DFT results

At the DFT (r2SCAN) level, interstitial N next to interstitial N in wurtzite AlN (space group P63mc) (charge 0, atom: N with 4 Al at 1.79 to 1.97 Å, 2.4 Å from the defect) shows a ground-state Bader charge of N of -2.36 e and a N Bader charge variation ΔQ with respect to the perfect lattice of 0.04 e. According to HSE06 on r²SCAN geometries, an H atom (neighbours Ga at 1.61 Å (which has 4 O), Ga at 1.75 Å (4 O); nearest O at 2.38 and 2.44 Å) at an O vacancy holding one H (charge 0; as H on metal; the missing O was bonded to 3 Ga; nearest metals Ga at 1.6 Å, Ga at 1.9 Å, Ga at 2.3 Å, Ga at 3.4 Å and Ga at 3.6 Å) in a-In-Ga-O (cation ratio In:Ga = 1:5) (remark: not checked against measurements; a learned potential made the glass; this form is never the stable one in HSE06) has a ¹H isotropic hyperfine parameter a of 9.7 MHz, a ¹H HFCC (smallest-magnitude principal component) of 8.2 MHz, a ¹H hyperfine coupling tensor principal component (intermediate in magnitude) of 8.9 MHz and a principal value of A(¹H) with the largest magnitude of 12.2 MHz. At the DFT (r2SCAN) level, a Zn atom (bonded to 4 O; 3.62 Å from the defect) at an O vacancy holding one H (charge -1; as H on metal; the missing O was bonded to 2 Ga and 1 Zn; nearest metals Ga at 1.8 Å, Zn at 2.0 Å, Ga at 2.8 Å, Zn at 3.1 Å and Zn at 3.6 Å) in reduced-density amorphous InGaZnO4 (ρ = 5.24 g cm⁻³) (remark: such values missed their lab check; a learned potential made the glass; it may ionize in a larger cell; metals trap two of the electrons, and in HSE06 such forms are almost never as stable as charge +1) shows a C_Q(⁶⁷Zn) of 30.6 MHz and a η_Q of 0.07. At the r²SCAN-D4//ωB97X-D3(BJ) level, the gas-phase abstraction Mo(PhEt)2 + H → Mo(cyclo[C(CHCH3)CHCHCHCHCH])(PhEt) + H2 (PhEt: ethylbenzene) (remark: the same calculation in ωB97M-V missed its lab check on activation energies) shows an activation enthalpy ΔH‡ at 298 K for the doublet pathway from isolated reactants of -8.8 kJ mol⁻¹. According to r²SCAN+rVV10, the etch step F2(g) → F (on a further Si and a further Ge) + F (on its neighbour Ge), with the surface's Si-Ge parted (the first reaction of F2 near the Ge-Ge back bond of (*Ge)2(*SiF)GeF) on 2×1-reconstructed Si0.5Ge0.5(100) surface, one F per dimer atom (periodic surface cell, 1.22 nm² in area) (remark: one random arrangement of the alloy) has a F-F interatomic distance at the saddle point, a bond the reaction breaks of 1.44 Å and a ν_imag of the transition state (lower bound) of 136 cm-1. According to CCSD(T)//ωB97X-D3(BJ), gaseous RuO2Cl2 (name: dichlorodioxoruthenium) (remark: not checked against measurements) has an IE_v of 10.26 eV, an IP_ad of 10.16 eV, an EA_v of 2.78 eV, an AEA of 3.35 eV and a negative-ion vertical detachment energy of 3.38 eV. At the r²SCAN+rVV10 level, a single S adatom on bare TiN(100) (remark: this method missed its lab check on barriers; the program warned about an electronic state) shows an activation energy for adatom hopping along the easiest direction of 0.257 eV. At the r²SCAN+rVV10//rev-vdW-DF2 level, the reaction MoOCl4* + B* → MoOCl3* + BCl* on Mo(110) precovered with 23.2 B per nm² (slab area 1.12 × 10⁻¹⁴ cm² per cell) (remark: the same calculation in rev-vdW-DF2 missed its lab check on clean surfaces' barriers; the barrier may be too high, as the path starts above the reactants' lowest state; the clean surface was searched harder than the layer; DFT didn't follow the whole path; it binds differently on the clean surface) shows a coverage-induced shift of the transition-state energy from its clean-surface value, both relative to the gas phase of 3.90 eV. At the DD-r²SCAN level, C on O's site in HfZrO4 (space group Pc) (an ordered alloy, in its lowest form at each charge) (remark: not checked against measurements) shows a relaxation volume in charge state +2 with the Fermi level at the valence band maximum of 5.0 Å³, a relaxation volume in charge state +2 with the Fermi level at the conduction band minimum of 9.3 Å³, a strain derivative of the defect formation energy, dE_f/dε, for biaxial tension in the (001) plane, q = +2, E_F at the VBM of -22 meV/% and a strain coefficient of the formation energy for uniaxial stress along [100], tension positive, charge state q = +2, E_F = VBM of 3 meV/%. At the r²SCAN+rVV10//rev-vdW-DF2 level, the (101) surface of ZrAl3 (space group I4/mmm) (outer planes as cut: Al/Al/Al/Al at depths of 0.0/0.5/1.0/1.5 Å, number 1 by rising energy of 2 such terminations, which differ deeper down, axes: 4.0 × 4.0 × 17.3 Å) (remark: not checked against measurements) shows a specific surface energy (at mid-range chemical potentials) of 1.88 J/m2. According to LAK on r²SCAN geometries, an O atom (bonded to 4 In; 2.99 Å from the defect) at an O vacancy holding one H (charge +1; as H on metal; the missing O was bonded to 3 In and 1 Ga; nearest metals Ga at 1.8 Å, In at 2.3 Å, In at 2.4 Å, Ga at 3.2 Å and In at 3.3 Å) in amorphous In-Ga oxide (In:Ga = 1:1) (remark: such values missed their lab check; a learned potential made the glass) has a C_Q(¹⁷O) of 4.11 MHz. According to DFT (LDA), Mg and Zr co-doped wurtzite GaN (12.5% and 12.5% of cation sites, respectively) (zero external stress, random alloy modelled by one Ga36Mg6Zr6N48 SQS) (remark: the same calculation in r2SCAN+rVV10 missed its lab check) has an ion-clamped dielectric constant perpendicular to c of 6.05 and an out-of-plane optical dielectric constant (parallel to c) of 6.30. According to r²SCAN ΔSCF, Si on Ge's site in diamond-cubic Ge (space group Fd-3m) (at the measured lattice, charge 0, atom: Ge with 1 Si at 2.41 Å and 3 Ge at 2.45 Å, 2.4 Å from the defect) (remark: such values missed their lab check; one k-point can split like atoms by about 0.3 eV) has a Ge 2p core-level shift relative to the perfect crystal of 0.00 eV, a Ge 2p initial-state CLS vs. defect-free bulk of -0.01 eV and a final-state term of the Ge 2p CLS (referenced to the defect-free bulk) of 0.01 eV. At the rev-vdW-DF2 level, F in place of one Si atom 4.5 Å below the Si-terminated hexagonal MoSi2(10-11) surface (optimized geometry has F off its nominal site) shows a z(F) − z(top atoms of clean surface) of -3.63 Å, a deviation of the fluorine atom from the regular lattice position of 1.05 Å, a d_min(F–Si) of 1.88 Å, a d_min(F–Mo) of 2.23 Å, a F Bader charge of -0.88 e and a maximum host-atom displacement of 0.38 Å. At the LAK with a full core hole on r²SCAN geometries level, an O atom (neighbours Zn at 2.00 Å (which has 5 O), In at 2.10 Å (4 O), In at 2.30 Å (5 O), In at 2.31 Å (5 O); 2.6 Å from the defect) at an O vacancy (charge 0; the missing O was bonded to 1 In, 1 Ga and 1 Zn; nearest metals Ga at 1.6 Å, Zn at 1.7 Å, In at 2.3 Å, In at 3.0 Å and Zn at 3.1 Å) in a-InGaZnO (In:Ga:Zn = 4:2:3) (1 eV broadening, energies calibrated against the measured ZnO peak) (remark: not checked against measurements; a learned potential made the glass) shows a σ_peak (O K-edge absorption, 1st of 3 peaks) of 1.16 Mb, a peak absorption cross section at the oxygen K edge (2nd peak out of 3) of 0.67 Mb and an O K-edge XANES intensity at the top of peak 3 of 3 (as a cross section) of 0.45 Mb. According to HSE06-D3//r²SCAN+rVV10, SiMeCl3 adsorbed on bare anatase TiO2(101) (coverage 0.86 per nm², intact) (remark: not checked against measurements; at best metastable, as a reacted form is lower in r2SCAN+rVV10) has an adsorbate binding energy E_b (more negative = stronger binding) of -0.95 eV.